Relaxed structures from a DFT study of interstitial H at the Ga core of the 30° Shockley partial in GaP (F-43m)

They can include metastable forms and reference structures, such as a clean host or a free molecule. Learned potentials proposed many of the starting structures, and made any amorphous part.

The defect in the perfect supercell (Ga288HP288, charge -1), relaxed in r2SCAN:
577
Lattice="20.0321 -18.8864 0 20.0321 18.8864 0 0 0 15.4207" pbc="T T T"
Ga 20.024 -18.88 0.001
P 20.03 -16.519 -0.001
Ga 22.253 -15.735 -0.001
P 15.577 -13.38 -0.001
P 22.254 -13.374 -0.001
Ga 17.8 -12.592 0
Ga 24.479 -12.587 -0.001
P 11.127 -10.228 -0.001
P 17.802 -10.229 -0.001
Ga 13.352 -9.442 -0.001
Ga 20.027 -9.442 -0.001
Ga 26.705 -9.439 -0.001
P 13.352 -7.08 -0.001
P 20.027 -7.08 -0.001
Ga 8.901 -6.292 -0.001
Ga 15.577 -6.292 -0.001
Ga 22.253 -6.293 -0.001
Ga 28.935 -6.296 0.009
P 8.902 -3.931 -0.001
P 15.577 -3.931 -0.001
P 22.252 -3.932 -0.001
Ga 4.449 -3.144 -0.001
Ga 11.127 -3.143 -0.001
Ga 17.803 -3.144 -0.001
Ga 24.479 -3.146 -0.001
P 4.45 -0.783 -0.001
P 11.127 -0.782 -0.001
P 17.803 -0.783 -0.001
P 37.837 -0.77 0.006
Ga 6.674 0.004 -0.002
Ga 13.352 0.006 -0.001
Ga 20.03 0.004 -0.001
Ga 26.709 0.001 -0.001
P 33.386 2.344 0.003
P 6.675 2.364 -0.001
P 13.353 2.366 -0.001
P 20.03 2.364 -0.001
P 26.708 2.363 -0.001
Ga 28.936 3.149 0
Ga 35.605 3.141 0.006
Ga 8.9 3.153 -0.002
Ga 15.578 3.156 -0.001
Ga 22.256 3.151 -0.001
P 8.9 5.512 -0.001
P 15.578 5.515 0
P 22.256 5.512 -0.001
P 28.933 5.511 -0.001
Ga 11.126 6.303 -0.001
Ga 24.482 6.299 -0.001
Ga 31.161 6.295 0
P 11.124 8.66 0
P 24.482 8.66 -0.001
Ga 26.707 9.447 -0.001
Ga 20.028 9.45 -0.002
P 26.708 11.808 -0.001
Ga 15.564 12.625 0.025
P 22.259 14.956 -0.001
Ga 33.421 -0.031 0.061
Ga 18.904 -15.746 1.926
P 18.913 -13.38 1.926
P 25.592 -13.376 1.926
Ga 14.465 -12.592 1.926
Ga 21.138 -12.591 1.926
P 14.464 -10.229 1.926
P 21.139 -10.229 1.926
P 27.815 -10.231 1.926
Ga 10.014 -9.441 1.926
Ga 16.689 -9.442 1.926
Ga 23.365 -9.441 1.926
Ga 30.038 -9.433 1.926
P 10.014 -7.079 1.926
P 16.689 -7.08 1.926
P 23.365 -7.08 1.926
P 30.054 -7.085 1.926
Ga 12.239 -6.292 1.926
Ga 18.915 -6.293 1.926
Ga 25.593 -6.294 1.926
Ga 32.306 -6.259 1.926
P 5.565 -3.931 1.926
P 12.24 -3.931 1.926
P 18.915 -3.932 1.926
P 25.589 -3.932 1.926
P 32.16 -3.912 1.926
Ga 34.497 -3.662 1.925
Ga 7.788 -3.143 1.926
Ga 14.465 -3.143 1.926
Ga 21.141 -3.145 1.926
Ga 27.818 -3.146 1.926
P 34.497 -0.956 1.926
P 1.111 -0.783 1.926
P 7.789 -0.782 1.926
P 14.465 -0.782 1.926
P 21.142 -0.784 1.926
P 27.82 -0.784 1.926
Ga 3.333 0.002 1.926
Ga 10.014 0.006 1.926
Ga 16.691 0.006 1.926
Ga 23.369 0.002 1.926
Ga 30.051 -0.002 1.926
Ga 36.65 -0.032 1.926
P 36.718 2.344 1.926
P 3.336 2.364 1.926
P 10.014 2.366 1.926
P 16.691 2.366 1.926
P 23.369 2.364 1.926
P 30.048 2.363 1.926
Ga 25.596 3.15 1.926
Ga 32.28 3.142 1.926
Ga 5.56 3.15 1.926
Ga 12.24 3.157 1.926
Ga 18.918 3.153 1.926
P 12.241 5.516 1.926
P 18.917 5.512 1.926
P 25.595 5.511 1.926
P 32.272 5.507 1.926
Ga 7.785 6.298 1.926
Ga 14.466 6.313 1.926
Ga 21.142 6.301 1.926
Ga 27.821 6.298 1.926
P 14.465 8.671 1.926
P 21.142 8.661 1.926
P 27.82 8.66 1.926
Ga 23.367 9.448 1.926
Ga 16.698 9.456 1.926
P 16.708 11.806 1.926
P 23.369 11.808 1.926
Ga 18.921 12.594 1.926
Ga 25.593 12.595 1.926
H 14.461 13.507 1.925
P 18.915 14.959 1.926
Ga 21.136 15.741 1.926
Ga 28.935 -6.296 3.843
P 37.837 -0.77 3.846
Ga 33.42 -0.031 3.791
P 33.386 2.344 3.85
Ga 35.605 3.141 3.847
Ga 15.564 12.625 3.828
Ga 20.024 -18.88 3.852
P 20.03 -16.519 3.853
Ga 22.253 -15.735 3.853
P 15.577 -13.38 3.853
P 22.254 -13.374 3.854
Ga 17.8 -12.592 3.853
Ga 24.479 -12.587 3.854
P 11.127 -10.228 3.853
P 17.802 -10.229 3.854
P 24.479 -10.227 3.854
Ga 13.352 -9.442 3.853
Ga 20.027 -9.442 3.854
Ga 26.705 -9.439 3.853
P 13.352 -7.08 3.854
P 20.027 -7.08 3.854
P 26.704 -7.079 3.854
Ga 8.901 -6.292 3.853
Ga 15.577 -6.292 3.854
Ga 22.253 -6.293 3.854
P 8.902 -3.931 3.854
P 15.577 -3.931 3.854
P 22.252 -3.932 3.854
P 28.913 -3.933 3.863
P 35.667 -3.913 3.946
Ga 4.449 -3.144 3.853
Ga 11.127 -3.143 3.854
Ga 17.803 -3.144 3.854
Ga 24.479 -3.146 3.853
Ga 31.129 -3.124 3.865
P 4.45 -0.783 3.854
P 11.127 -0.782 3.854
P 17.803 -0.783 3.854
P 24.481 -0.784 3.854
P 31.164 -0.769 3.858
Ga 6.674 0.004 3.854
Ga 13.352 0.006 3.854
Ga 20.03 0.004 3.853
Ga 26.709 0.001 3.854
P 6.675 2.364 3.854
P 13.353 2.366 3.854
P 20.03 2.364 3.854
P 26.708 2.363 3.854
Ga 28.936 3.149 3.852
Ga 8.9 3.153 3.854
Ga 15.578 3.156 3.853
Ga 22.256 3.151 3.854
P 8.9 5.512 3.854
P 15.578 5.515 3.853
P 22.256 5.512 3.853
P 28.933 5.511 3.853
Ga 11.126 6.303 3.853
Ga 17.805 6.302 3.855
Ga 24.482 6.299 3.853
Ga 31.161 6.295 3.853
P 11.124 8.66 3.852
P 17.805 8.659 3.856
P 24.482 8.66 3.853
Ga 26.707 9.447 3.854
Ga 13.35 9.456 3.86
Ga 20.028 9.45 3.854
P 13.345 11.806 3.868
P 20.034 11.81 3.857
P 26.708 11.808 3.854
Ga 22.256 12.595 3.856
P 22.258 14.956 3.853
Ga 17.83 15.762 3.872
Ga 18.912 -15.739 5.78
P 18.915 -13.376 5.781
P 25.594 -13.374 5.781
Ga 14.464 -12.592 5.779
Ga 21.14 -12.589 5.781
P 14.464 -10.229 5.781
P 21.14 -10.228 5.782
P 27.819 -10.225 5.781
Ga 10.014 -9.441 5.781
Ga 16.689 -9.442 5.781
Ga 23.366 -9.441 5.781
Ga 30.047 -9.434 5.779
P 10.014 -7.079 5.781
P 16.689 -7.08 5.781
P 23.365 -7.08 5.782
P 30.041 -7.075 5.782
Ga 12.239 -6.292 5.781
Ga 18.915 -6.293 5.781
Ga 25.592 -6.293 5.781
Ga 32.27 -6.292 5.784
P 5.565 -3.931 5.781
P 12.24 -3.931 5.781
P 18.915 -3.932 5.781
P 25.583 -3.932 5.785
P 32.273 -3.927 5.777
Ga 7.789 -3.144 5.781
Ga 14.465 -3.143 5.781
Ga 21.141 -3.145 5.781
Ga 27.809 -3.146 5.785
Ga 34.502 -3.124 5.807
P 1.111 -0.784 5.78
P 7.789 -0.783 5.782
P 14.465 -0.782 5.781
P 21.142 -0.784 5.781
P 27.821 -0.783 5.782
P 34.49 -0.769 5.777
Ga 3.334 0.003 5.782
Ga 10.014 0.005 5.782
Ga 16.691 0.005 5.781
Ga 23.369 0.002 5.781
Ga 30.05 0.007 5.779
Ga 36.721 -0.003 5.778
P 3.336 2.365 5.781
P 10.014 2.365 5.782
P 16.691 2.365 5.781
P 23.369 2.364 5.781
P 30.045 2.368 5.783
P 36.721 2.362 5.78
Ga 25.596 3.15 5.78
Ga 32.277 3.141 5.772
Ga 5.561 3.152 5.781
Ga 12.24 3.155 5.782
Ga 18.918 3.152 5.781
P 12.24 5.514 5.781
P 18.918 5.511 5.782
P 25.595 5.511 5.781
P 32.272 5.507 5.78
Ga 7.788 6.302 5.781
Ga 14.467 6.303 5.782
Ga 21.143 6.3 5.781
Ga 27.821 6.298 5.781
P 14.469 8.66 5.782
P 21.144 8.66 5.781
P 27.821 8.659 5.781
Ga 23.369 9.447 5.781
Ga 16.696 9.452 5.788
P 16.689 11.8 5.774
P 23.372 11.807 5.782
Ga 18.909 12.589 5.784
Ga 25.596 12.595 5.782
P 18.936 14.952 5.791
Ga 21.153 15.74 5.788
P 20.028 -16.524 7.708
Ga 22.253 -15.737 7.709
P 15.577 -13.376 7.709
P 22.254 -13.375 7.709
Ga 17.802 -12.59 7.709
Ga 24.48 -12.587 7.709
P 11.127 -10.228 7.708
P 17.802 -10.228 7.709
P 24.48 -10.226 7.709
Ga 13.352 -9.441 7.708
Ga 20.027 -9.441 7.709
Ga 26.707 -9.438 7.708
P 13.352 -7.08 7.709
P 20.026 -7.08 7.709
P 26.704 -7.078 7.71
Ga 8.902 -6.292 7.709
Ga 15.577 -6.292 7.709
Ga 22.252 -6.293 7.709
Ga 28.932 -6.29 7.708
P 8.904 -3.931 7.708
P 15.577 -3.931 7.709
P 22.25 -3.932 7.71
P 28.931 -3.93 7.709
P 35.612 -3.934 7.72
Ga 4.455 -3.144 7.711
Ga 11.128 -3.143 7.709
Ga 17.802 -3.144 7.708
Ga 24.476 -3.145 7.711
Ga 31.162 -3.145 7.704
P 4.451 -0.783 7.709
P 11.127 -0.783 7.709
P 17.803 -0.784 7.708
P 24.48 -0.783 7.709
P 31.158 -0.782 7.708
P 37.836 -0.785 7.709
Ga 6.675 0.005 7.709
Ga 13.353 0.006 7.709
Ga 20.03 0.003 7.708
Ga 26.709 0.003 7.708
Ga 33.386 0.006 7.705
P 6.676 2.366 7.709
P 13.353 2.365 7.709
P 20.031 2.362 7.708
P 26.707 2.364 7.709
P 33.382 2.368 7.71
Ga 35.61 3.147 7.707
Ga 8.901 3.154 7.709
Ga 15.579 3.153 7.709
Ga 22.257 3.151 7.708
Ga 28.934 3.152 7.709
P 8.902 5.514 7.709
P 15.58 5.512 7.71
P 22.257 5.511 7.708
P 28.933 5.513 7.709
Ga 11.128 6.304 7.708
Ga 17.807 6.297 7.711
Ga 24.483 6.298 7.709
Ga 31.16 6.296 7.706
P 11.128 8.663 7.708
P 17.808 8.654 7.712
P 24.483 8.659 7.708
Ga 20.031 9.447 7.71
Ga 26.708 9.446 7.708
Ga 13.356 9.452 7.707
P 13.355 11.812 7.711
P 20.034 11.806 7.709
P 26.71 11.807 7.709
Ga 15.588 12.589 7.701
Ga 22.257 12.593 7.71
P 22.266 14.954 7.713
Ga 17.806 15.739 7.709
Ga 20.028 18.886 7.708
Ga 18.914 -15.739 9.637
P 18.915 -13.376 9.636
P 25.594 -13.374 9.636
Ga 14.465 -12.59 9.637
Ga 21.14 -12.589 9.636
P 14.464 -10.227 9.637
P 21.14 -10.228 9.636
P 27.82 -10.225 9.636
Ga 10.015 -9.441 9.637
Ga 16.689 -9.441 9.637
Ga 23.367 -9.44 9.636
Ga 30.048 -9.435 9.636
P 10.015 -7.08 9.637
P 16.689 -7.079 9.637
P 23.365 -7.079 9.636
P 30.046 -7.075 9.636
Ga 12.24 -6.292 9.637
Ga 18.914 -6.292 9.637
Ga 25.591 -6.292 9.636
Ga 32.277 -6.289 9.637
P 5.57 -3.931 9.637
P 12.24 -3.931 9.637
P 18.913 -3.931 9.637
P 25.592 -3.93 9.636
P 32.27 -3.928 9.636
Ga 7.793 -3.143 9.637
Ga 14.465 -3.144 9.637
Ga 21.138 -3.145 9.636
Ga 27.821 -3.144 9.636
Ga 34.501 -3.148 9.637
P 1.112 -0.784 9.637
P 7.79 -0.782 9.637
P 14.465 -0.783 9.637
P 21.141 -0.784 9.637
P 27.819 -0.783 9.636
P 34.494 -0.784 9.637
Ga 3.336 0.002 9.637
Ga 10.014 0.006 9.637
Ga 16.691 0.004 9.637
Ga 23.368 0.004 9.636
Ga 30.048 0.001 9.636
Ga 36.721 -0.002 9.637
P 3.336 2.364 9.637
P 10.015 2.366 9.637
P 16.692 2.363 9.637
P 23.368 2.364 9.637
P 30.045 2.365 9.636
P 36.721 2.362 9.637
Ga 18.919 3.149 9.637
Ga 5.561 3.152 9.637
Ga 12.24 3.155 9.637
Ga 25.595 3.151 9.637
Ga 32.271 3.153 9.637
P 12.241 5.515 9.637
P 18.92 5.507 9.637
P 25.595 5.512 9.637
P 32.27 5.514 9.637
Ga 7.788 6.302 9.636
Ga 14.467 6.303 9.637
Ga 21.145 6.298 9.637
Ga 27.821 6.3 9.637
P 14.467 8.662 9.636
P 21.146 8.658 9.637
P 27.821 8.661 9.637
Ga 16.695 9.448 9.637
Ga 23.37 9.446 9.637
P 16.692 11.807 9.637
P 23.373 11.806 9.637
Ga 18.918 12.592 9.637
Ga 25.597 12.594 9.637
P 18.921 14.953 9.637
Ga 21.145 15.74 9.637
P 20.028 -16.524 11.565
Ga 22.253 -15.737 11.564
P 15.577 -13.376 11.564
P 22.254 -13.375 11.564
Ga 17.802 -12.59 11.564
Ga 24.48 -12.587 11.564
P 11.127 -10.228 11.565
P 17.802 -10.228 11.564
P 24.48 -10.226 11.564
Ga 13.352 -9.441 11.565
Ga 20.027 -9.441 11.564
Ga 26.707 -9.438 11.564
P 13.352 -7.08 11.565
P 20.026 -7.08 11.564
P 26.704 -7.078 11.563
Ga 8.902 -6.292 11.564
Ga 15.577 -6.292 11.565
Ga 22.252 -6.293 11.564
Ga 28.932 -6.29 11.565
P 8.904 -3.931 11.565
P 15.577 -3.931 11.565
P 22.25 -3.932 11.563
P 28.931 -3.929 11.564
P 35.612 -3.934 11.553
Ga 4.455 -3.144 11.562
Ga 11.128 -3.143 11.565
Ga 17.802 -3.144 11.565
Ga 24.476 -3.145 11.562
Ga 31.162 -3.145 11.569
P 4.451 -0.783 11.564
P 11.127 -0.783 11.564
P 17.803 -0.784 11.565
P 24.48 -0.783 11.564
P 31.158 -0.782 11.564
P 37.836 -0.785 11.565
Ga 6.675 0.005 11.564
Ga 13.353 0.006 11.564
Ga 20.03 0.003 11.565
Ga 26.709 0.002 11.565
Ga 33.386 0.006 11.568
Ga 40.06 0 11.565
P 6.676 2.366 11.564
P 13.353 2.365 11.564
P 20.031 2.362 11.565
P 26.707 2.364 11.564
P 33.382 2.368 11.563
Ga 35.61 3.147 11.566
Ga 8.901 3.154 11.564
Ga 15.579 3.153 11.564
Ga 22.257 3.151 11.565
Ga 28.934 3.152 11.564
P 8.902 5.514 11.564
P 15.58 5.512 11.564
P 22.257 5.511 11.565
P 28.933 5.513 11.564
Ga 11.128 6.304 11.565
Ga 17.807 6.298 11.562
Ga 24.483 6.298 11.565
Ga 31.16 6.296 11.567
P 11.128 8.663 11.565
P 17.808 8.654 11.562
P 24.483 8.659 11.565
Ga 20.031 9.447 11.563
Ga 26.708 9.446 11.565
Ga 13.356 9.452 11.566
P 13.355 11.812 11.562
P 20.034 11.806 11.564
P 26.71 11.807 11.565
Ga 15.588 12.589 11.572
Ga 22.257 12.593 11.563
P 22.266 14.954 11.56
Ga 17.806 15.739 11.565
Ga 18.912 -15.739 13.493
P 18.915 -13.376 13.492
P 25.594 -13.374 13.492
Ga 14.464 -12.592 13.494
Ga 21.14 -12.589 13.492
P 14.464 -10.229 13.492
P 21.14 -10.228 13.491
P 27.819 -10.225 13.492
Ga 10.014 -9.441 13.493
Ga 16.689 -9.442 13.492
Ga 23.366 -9.441 13.492
Ga 30.047 -9.434 13.494
P 10.014 -7.079 13.492
P 16.689 -7.08 13.492
P 23.365 -7.08 13.491
P 30.041 -7.075 13.491
Ga 12.239 -6.292 13.492
Ga 18.915 -6.293 13.492
Ga 25.592 -6.293 13.492
Ga 32.27 -6.291 13.489
P 5.565 -3.931 13.492
P 12.24 -3.931 13.492
P 18.915 -3.932 13.492
P 25.583 -3.932 13.488
P 32.273 -3.926 13.496
Ga 7.789 -3.144 13.492
Ga 14.465 -3.143 13.492
Ga 21.141 -3.145 13.492
Ga 27.809 -3.146 13.487
Ga 34.502 -3.124 13.466
P 1.111 -0.784 13.493
P 7.789 -0.783 13.492
P 14.465 -0.782 13.492
P 21.142 -0.785 13.492
P 27.821 -0.783 13.491
P 34.49 -0.769 13.496
Ga 3.334 0.003 13.492
Ga 10.014 0.005 13.492
Ga 16.691 0.005 13.492
Ga 23.369 0.002 13.492
Ga 30.05 0.007 13.494
Ga 36.72 -0.003 13.495
P 3.336 2.365 13.492
P 10.014 2.366 13.492
P 16.691 2.365 13.492
P 23.369 2.364 13.492
P 30.045 2.368 13.49
P 36.721 2.362 13.493
Ga 25.596 3.15 13.493
Ga 32.277 3.141 13.501
Ga 5.561 3.152 13.492
Ga 12.24 3.155 13.492
Ga 18.918 3.152 13.492
P 12.24 5.514 13.492
P 18.918 5.51 13.492
P 25.595 5.511 13.492
P 32.272 5.507 13.493
Ga 7.788 6.302 13.492
Ga 14.467 6.303 13.491
Ga 21.143 6.3 13.492
Ga 27.821 6.298 13.493
P 14.469 8.659 13.491
P 21.144 8.66 13.492
P 27.821 8.659 13.492
Ga 23.369 9.447 13.492
Ga 16.696 9.451 13.486
P 16.689 11.8 13.499
P 23.372 11.807 13.491
Ga 18.908 12.589 13.489
Ga 25.596 12.595 13.492
P 18.937 14.952 13.482
Ga 21.153 15.74 13.485
P 35.667 -3.913 15.327
P 24.479 -10.227 15.419
P 26.704 -7.079 15.419
P 28.913 -3.933 15.41
Ga 31.129 -3.124 15.408
P 24.481 -0.784 15.419
P 31.164 -0.769 15.415
Ga 17.805 6.302 15.419
P 17.805 8.658 15.417
Ga 13.35 9.456 15.413
P 13.345 11.806 15.405
P 20.034 11.81 15.416
Ga 22.256 12.595 15.418
Ga 17.83 15.762 15.401
